Simulation summary

At the PBE level, Li4MgHg3 in Im-3m shows an electronic DOS in a window of about ±0.4 eV centered on the Fermi energy of 0.349 states/eV per atom, a VRH shear modulus G of 16.36 GPa, a Young's modulus (Voigt–Reuss–Hill average) of 41.72 GPa, a maximum phonon frequency at Γ (simulation cell) of 361.2 1/cm, an enthalpy of mixing ΔH_mix from the Pm-3m end members LiHg and LiMg of -12.08 meV atom⁻¹ and a ν (Hill average) of 0.275.